compound & system & method & remark & infrared intensity (per cell, field normal to the surface) [km/mol] \\
\hline
α-cristobalite SiO2(101) with 4.9 single silanols per nm² & band of the antisymmetric deformation of CH3 bonded to Si (4 modes per cell) at the reacting site after the step O-H* + SiMe3(NC4H8) → O-SiMe2(NC4H8)* + CH4, 1.6 nm² cell & r²SCAN+rVV10 & not checked against measurements; the product may have lower forms & 6.1 \\